Simulation summary

formula & space group & case & functional & remark & result \\
\hline
gaseous SiCl(OH)2 & - & name: chlorodihydroxosilicon & ωB97X-D3(BJ) & - & stockholder (Hirshfeld) charge on Si 0.38 e; stockholder (Hirshfeld) charge on Cl -0.15 e; Hirshfeld (stockholder) charge on each hydroxo group -0.11 e; Si Hirshfeld spin population 0.69; Cl Hirshfeld spin population 0.13; Hirshfeld spin population on each OH ligand 0.09 \\
4H-SiC & P6₃mc & Ti interstitial, 4H polytype, charge 0, spin 1, about Cs symmetry, nucleus: Ti with 6 C at 2.13 to 2.36 Å and 6 Si at 2.20 to 2.46 Å, part of the defect and with the most spin & HSE06 & not checked against measurements; the ground state is unsure & CQ(⁴⁷Ti) 16.5 MHz; asymmetry of the EFG tensor 0.21 \\
hydroxylated α-cristobalite SiO₂(101) (single silanols, 4.9 OH/nm²) & - & Ru atom (in C2HO3Ru; bonded to 2 C and O, and to 2 O of the surface) of the adsorbed product of the step O-Ru(C5H5)(CO)2* + H2O → O-Ru(OH)(CO)2* + CpH (earlier: RuCpEt(CO)2 binds at O-H and loses Et as C2H6), coverage 0.61 per nm² & r2SCAN on r2SCAN+rVV10 geometries & the product may have lower forms & net Bader charge of the ruthenium atom in the ground state 1.21 e; Ru Bader charge (core-hole state, incl. hole charge) 0.95 e; Bader electrons gained by the adsorbate upon core-hole creation (overestimates the charge transfer) 0.41 \\
amorphous Ga-Zn-O with Ga:Zn = 1:5 & - & O atom (bonded to 4 Zn; 3.80 Å from the defect) at interstitial H (charge +1; as a hydroxyl; nearest metals Zn at 2.3 Å, Zn at 2.4 Å, Zn at 2.5 Å, Zn at 2.7 Å and Zn at 2.7 Å) & HSE06 on r2SCAN geometries & such values missed their lab check; a learned potential made the glass; includes a lasting rearrangement of the glass & ¹⁷O C_Q 2.29 MHz \\
the gas-phase reaction Hf(NHtBu)(OMe)3 → Hf(OMe)3 + NHtBu & - & - & a collision-limit estimate on ωB97M(2)//PBE0-D3(BJ) & not checked against measurements & maximum possible log10 k∞ at 200 °C, k∞ in s⁻¹ -23.9; maximum possible log10 k∞ at 300 °C, k∞ in s⁻¹ -15.9; maximum possible log10 k∞ at 400 °C, k∞ in s⁻¹ -10.3 \\
Si1 Y1 & Cmcm & stoichiometric crystal & RPBE + transition-state theory with r2SCAN vibrations & the same calculation in r2SCAN missed its lab check on diffusion in compounds; a lower path may exist & Arrhenius activation energy of the a-axis net-transport diffusion coefficient (not the tracer one) of Si at 300 °C 4.15 eV; base-10 logarithm of the net-transport diffusion coefficient of silicon along [100], as distinct from its tracer value, in cm²/s at 100 °C -56.0; base-10 logarithm of the net-transport diffusion coefficient of silicon along [100], as distinct from its tracer value, in cm²/s at 300 °C -36.4; base-10 logarithm of the net-transport diffusion coefficient of silicon along [100], as distinct from its tracer value, in cm²/s at 400 °C -31.0 \\
the reaction CHCHCHCHCH* → CHCHCHCH* + CH* on Si-terminated hexagonal MoSi2(10-11) & - & - & optB88-vdW//rev-vdW-DF2 & the same calculation in rev-vdW-DF2 missed its lab check & intrinsic activation energy of the surface step, from the adsorbed reactant 1.17 eV \\
gas-phase reaction SiH3(NEt2) + NH3 → SiH3(NH2) + HNEt2 & - & - & transition-state theory on PBE0-D3(BJ) & not checked against measurements; the barrier from the reactants' complex may be much higher & log10 of the effective first-order rate constant in s⁻¹ for 100 Pa of coreactant at 200 °C -9.1; log10 of the effective first-order rate constant in s⁻¹ for 100 Pa of coreactant at 300 °C -7.3; log10 of the effective first-order rate constant in s⁻¹ for 100 Pa of coreactant at 400 °C -5.9 \\
the gas-phase reaction [B(SiH3)3]2 → 2 B(SiH3)3 & - & - & a collision-limit estimate on PBE0-D3(BJ) & not checked against measurements & maximum possible log10 k∞ at 200 °C, k∞ in s⁻¹ -6.3; maximum possible log10 k∞ at 300 °C, k∞ in s⁻¹ -1.5; maximum possible log10 k∞ at 400 °C, k∞ in s⁻¹ 1.9 \\
Al3 Ti1 & I4/mmm & isolated [100] nanowire with a diameter of 0.65 nm, made, D022 structure, 8 atoms per repeat, as Al6Ti2, 300 K, current along the wire & PBEsol on rescaled r2SCAN geometries & not checked against measurements & ballistic conductance Gb 2.71 G₀; ballistic conductance per unit area 0.644 ×10¹⁵ S/m²; ballistic conductance per unit area normalised by its bulk value 1.17; conductivity normalised by its bulk value at the same constant τ 0.677; ratio of majority-spin to total ballistic conductance 46 % \\
amorphous In-Ga-Zn oxide (In:Ga:Zn = 4:2:3) & - & O atom (bonded to 3 In and 1 Ga; 3.47 Å from the defect) at an O vacancy (charge +2; the missing O was bonded to 2 In and 2 Zn; nearest metals Zn at 2.3 Å, In at 2.5 Å, Zn at 2.6 Å, In at 3.1 Å and In at 3.3 Å) & LAK on r2SCAN geometries & such values missed their lab check; a learned potential made the glass & ¹⁷O C_Q -2.94 MHz \\
reaction Mo(acac)3(g) + 3/4 (CH3)3CNH2(g) → Mo(s) + 3/4 CH3CN(g) + 27/4 C2H4(g) + 3 CO2(g) & - & acac: acetylacetonate & ωB97M-V with measured sublimation enthalpies & this method missed its lab check & ΔrH(298 K) 5.63 eV \\